Calculated properties

Calculations on conversion of the ring species cyclo[CH₂CH₂CH₂CH₂CH₂]* to cyclo[CH₂CH₂CH₂CH₂CH]* with release of H* onto Ru(10-11) with rev-vdW-DF2 yield a d(C–H) at the transition state for the bond being cleaved of 1.57 Å, an imaginary frequency of the transition state (magnitude, rigid slab) of 779 cm^-1, a q_Bader(ads) at the TS of -0.12 e and a ZPE correction to Ea,fwd of -0.14 eV.
With rev-vdW-DF2, we obtain for Ni(acac)2* + O* → Ni(CH₃C(O)CHC(CH₂)O)(acac)* + OH* on Ni(111) (acac: acetylacetonate) (remark: the barrier may be too low, as DFT didn't follow the whole path) a d(C–H) at the transition state for the bond being cleaved of 1.48 Å, a d(H–O) at the transition state for the incipient bond of 1.14 Å, an imaginary frequency of the transition state (magnitude, rigid slab) of 892 cm^-1, a q_Bader(ads) at the TS of -1.62 e and a ZPE correction to Ea,fwd of -0.15 eV.